Simulation summary

According to r²SCAN, substitutional germanium on the arsenic site (site 2 of 5) in In7P2As5 (R3m, #160) (with 6.67% germanium) has a cell length a of 4.274 Å, a unit cell dimension c of 73.53 Å, a mean dopant–neighbour distance over the 4 closest atoms of 2.605 Å and a change in average atomic volume of 0.030 %. At the PET-OMat-S (machine-learned potential) level, L12 FeNi3 (Pm-3m) shows a Voigt–Reuss–Hill shear modulus of 95.16 GPa, an E_VRH of 238.5 GPa, a Poisson's ratio (Voigt–Reuss–Hill average) of 0.253, an aggregate compressional wave velocity V_P of 5.739 km s⁻¹, a transverse elastic wave velocity in the polycrystal of 3.298 km s⁻¹ and a Debye temperature derived from elastic moduli of 490.3 K. Experiment gives FeNi3 (phase not stated) a Debye temperature of 400 K (calorimetric, approximate value, specific heat). According to HSE06@PBE, the (001) face of rock salt MgS (Fm-3m, #225) (film 12.9 angstroms in thickness) has an ionisation energy of 6.16 eV. At the PBEsol+D3 level, the (010) face of BeCd4Se2Te3 (Cm, #8) (film 6.5 angstroms in thickness) shows a calculated lowest direct band-gap energy E_dir of 1.689 eV. According to GGA-PBE, the (11-20) face of RuNiSi4 (R-3m, #166) (film 7.7 angstroms in thickness) (remark: doubtful: it includes the strain energy of another functional's geometry) has a specific surface energy of 1.24 J m⁻². According to GGA-PBE, PdAuIn8 (C222) has a D(E) averaged from about 0.4 eV below to about 0.4 eV above E_F of 0.464 states/eV per atom and a mixing enthalpy with respect to Ccce AuIn4 and Ccce PdIn4 of 0.012 meV/atom. At the HSE06@PBE level, the (001) face of YGaO3 (C2/m, #12) (film 6.0 angstroms in thickness) shows a calculated lowest direct band-gap energy E_dir of 3.821 eV. According to rev-vdW-DF2, a freestanding sheet of PdSeO3 (P21/m, #11) (1-layer) has an ionisation energy of 5.38 eV. According to r²SCAN, a neutral vacant gallium site in LaPd2Ga3 (P6/mmm, #191) (cell size N_atoms = 36) has a mean outward relaxation of the nearest neighbours around the defect of -0.054 Å and a displacement d_max of the most displaced host atom of 0.076 Å. According to GGA-PBE, the (001) face of molybdomenite (PbSeO3) (film 6.4 angstroms in thickness) has an electron affinity of 2.25 eV. According to LDA, the (100) face of Ti8CN3 (Cmmm, #65) (film 3.5 angstroms in thickness) (remark: doubtful: it includes the strain energy of another functional's geometry) has a specific surface energy of 2.88 J m⁻². At the GGA-PBEsol level, Sr2HfSnO6 (I4/m, #87) shows a cell length a of 5.698 Å and a unit cell dimension c of 8.221 Å.